formula	system	method	remark	result
adsorbate-free Cu(111)	surface Cu atom (bonded to 9 Cu, and to Nb of the adsorbate; level with the adsorbate-free surface's top heavy atom) beside intact adsorbed NbF5, surface concentration Γ = 1.14 nm⁻²	r2SCAN on r2SCAN+rVV10 geometries	-	Bader atomic charge q(Cu) in the electronic ground state -0.12 e; Bader charge on core-ionised Cu, counting the hole's positive charge 0.34 e
pristine Cu2O(111)	surface Cu atom (bonded to O, and to C of the adsorbate; 0.5 Å below the adsorbate-free surface's top heavy atom) beside intact adsorbed Mo(CO)6, surface concentration Γ = 0.81 nm⁻²	r2SCAN on r2SCAN+rVV10 geometries	another termination may be more stable; the surface is metastable, as it has a lower form; partly dissociated, with a bond stretched by over 18%; includes a rearrangement of the slab; a bond of the surface opens; less sure, as electrons probably drifted into a level that the hole pulls down	Bader charge on core-ionised Cu, counting the hole's positive charge 0.93 e